First-principles data

formula	symmetry	case	experimental value	method	result
Li2MgSiO4	I-42m	-	-	r2SCAN meta-GGA	ρ 2.69 g/cm3; energy relative to competing phases 30 meV per atom; E<sub>coh</sub> 5.40 eV/atom
GaPd<sub>2</sub>Y	Pnma	-	-	DFT (PBE)	ρ 8.29 g/cm3; energy relative to competing phases -27 meV per atom; E<sub>coh</sub> 4.45 eV/atom; electronic density of states at the Fermi level N(E<sub>F</sub>) 0.61 per eV per atom
PbAgOBr	P4/nmm	-	-	r2SCAN+rVV10	ρ 7.71 g/cm3; energy relative to competing phases 9 meV per atom; E<sub>coh</sub> 3.50 eV/atom
ZnN<sub>2</sub>H<sub>4</sub>Te	P2<sub>1</sub>	-	-	DFT (PBE)	ρ 3.31 g/cm3; energy relative to competing phases 137 meV per atom; E<sub>coh</sub> 3.09 eV/atom
CdTe (cadmium telluride)	P4/nbm	-	CdTe (cubic, F-43m): density = 5.86 g/cm³; CdTe (β, F-43m): cohesive energy = 2.08 eV per atom (298 K)	DFT (PBE)	ρ 4.78 g/cm3; energy relative to competing phases 150 meV per atom; E<sub>coh</sub> 1.89 eV/atom
PbFCl-type calcium fluorochloride	-	-	-	r2SCAN meta-GGA	ρ 3.06 g/cm3; energy relative to competing phases -27 meV per atom
ZnCu<sub>5</sub>Mn<sub>2</sub>	P4/mmm	-	-	r2SCAN meta-GGA	ρ 8.18 g/cm3; E<sub>coh</sub> 3.46 eV/atom; electronic density of states at the Fermi level N(E<sub>F</sub>) 0.38 per eV per atom
CeMn2Ge2N	No. 123	-	-	r2SCAN meta-GGA	ρ 7.23 g/cm3; energy relative to competing phases 42 meV per atom; E<sub>coh</sub> 4.50 eV/atom; electronic density of states at the Fermi level N(E<sub>F</sub>) 0.45 per eV per atom
Bi<sub>2</sub>BaO<sub>4</sub>	C2/m	-	-	r2SCAN meta-GGA	ρ 8.54 g/cm3; energy relative to competing phases 180 meV per atom; E<sub>coh</sub> 4.22 eV/atom
Sr2LuSbO6	C2/m	-	Sr2LuSbO6 (cubic, Fm-3m): density = 6.9 g/cm³	r2SCAN meta-GGA	ρ 6.86 g/cm3; energy relative to competing phases -79 meV per atom; E<sub>coh</sub> 5.70 eV/atom
MnF<sub>3</sub> (manganese(III) fluoride)	I4<sub>1</sub>/a	-	MnF3 (triclinic, distorted rhombohedral, P-1): density = 3.66 g/cm³ (powder, X-ray diffraction)	r2SCAN+U	ρ 2.65 g/cm3; energy relative to competing phases 20 meV per atom
CrMgAs<sub>2</sub>	P-3m1	-	-	r2SCAN meta-GGA	ρ 5.09 g/cm3; energy relative to competing phases 58 meV per atom; E<sub>coh</sub> 3.21 eV/atom; electronic density of states at the Fermi level N(E<sub>F</sub>) 0.31 per eV per atom
CdNa<sub>2</sub>O<sub>2</sub>	Iba2	-	-	r2SCAN meta-GGA	ρ 4.23 g/cm3; energy relative to competing phases 48 meV per atom; E<sub>coh</sub> 3.08 eV/atom
InLiGeO<sub>4</sub>	Imma	-	-	r2SCAN meta-GGA	ρ 5.37 g/cm3; energy relative to competing phases 69 meV per atom; E<sub>coh</sub> 4.65 eV/atom
Y2Rh5B2	R-3m	no spin	-	r2SCAN meta-GGA	ρ 8.95 g/cm3; E<sub>coh</sub> 6.11 eV/atom; electronic density of states at the Fermi level N(E<sub>F</sub>) 0.39 per eV per atom
alpha-potassium nitrate	-	-	density = 2.109 g/cm³ (α, orthorhombic, G0_2), cohesive energy = 1804.1 kJ/mol (enthalpy of atomisation at 298 K)	r2SCAN meta-GGA	ρ 2.16 g/cm3; energy relative to competing phases -144 meV per atom; E<sub>coh</sub> 3.89 eV/atom